With DFT (r2SCAN), we obtain for Mn2Pt5In in #55 a mean Bader effective charge QB of Mn of 1.07 e, a mean Bader effective charge QB of Pt of -0.60 e and a mean Bader effective charge QB of In of 0.86 e.
Calculations on Sr2CrSbO6 in #225 with r2SCAN+U yield a mean Bader effective charge QB of Sr of 1.63 e, a mean Bader effective charge QB of Cr of 1.92 e, a mean Bader effective charge QB of Sb of 3.12 e and a mean Bader effective charge QB of O of -1.39 e.